{"compound": "monoclinic InCu₂Te₃", "space_group": "Cc, No. 9", "method": "r2SCAN+rVV10", "G-modulus [GPa]": 17, "Young's modulus [GPa]": 47}
{"compound": "triclinic BiAl₇Si₁₆O₄₈", "space_group": "P1, No. 1", "method": "r2SCAN+rVV10", "G-modulus [GPa]": 39, "Young's modulus [GPa]": 96}
{"compound": "cubic Ru₂ScLu", "space_group": "Fm-3m, No. 225", "method": "r2SCAN", "G-modulus [GPa]": 57, "Young's modulus [GPa]": 152}
{"compound": "Na2Mn2S3", "space_group": "C2/c", "method": "r2SCAN+rVV10", "G-modulus [GPa]": 19, "Young's modulus [GPa]": 50}
{"compound": "triclinic WAl₂₄Ga₇N₃₂", "space_group": "P1, No. 1", "method": "r2SCAN", "G-modulus [GPa]": 119, "Young's modulus [GPa]": 299}
{"compound": "L12 Co₃Ti", "space_group": "Pm-3m, No. 221", "method": "r2SCAN", "G-modulus [GPa]": 65, "Young's modulus [GPa]": 177}
{"compound": "monoclinic Co₂Zr₆N", "space_group": "C2/m, No. 12", "method": "r2SCAN", "G-modulus [GPa]": 49, "Young's modulus [GPa]": 130}
{"compound": "Sr24Hf5TiO36", "space_group": "P-3", "method": "r2SCAN", "G-modulus [GPa]": 53, "Young's modulus [GPa]": 135}